Simulation summary

With DFT-PBEsol, we obtain for Li2Se2AsPS2 (Pm) (3 + 3 superlattice) a refractive index at a wavelength of 193 nm of 2.131 and an extinction coefficient κ (λ = 193 nm) of 1.963. With PET-OMat-S (machine-learned potential), we obtain for Ag$_3$In (I4/mmm) a heat of formation of -0.06 eV/atom. Calculations on WRh (Pmma) with DFT-r2SCAN yield a density of states within about 0.4 eV of the Fermi energy of 0.718 states/eV per atom. Calculations on VCoIrSi$_3$ (R3m) (1/1 superlattice) with SevenNet-0 (machine-learned potential) (remark: doubtful: it relaxed to a cell whose proportions differ from the given one's by over 8%) yield a single-crystal elastic constant C11 of 227.7 GPa, a single-crystal elastic constant C12 of 174.9 GPa, a single-crystal elastic constant C13 of 89.79 GPa, a single-crystal elastic constant C33 of 116.3 GPa, a single-crystal elastic constant C44 of -145.1 GPa and a maximum phonon frequency at Γ (simulation cell) of 413.1 cm-1.